First-principles data

[r2SCAN] Ga2La (space group #191), element: Ga: Vzz(Ga) = -0.21 10²¹ V/m², Ga quadrupolar asymmetry parameter ηQ = 0.00, ⁶⁹Ga quadrupolar coupling constant CQ = 0.87 MHz, ⁶⁹Ga NQR frequency = 0.43 MHz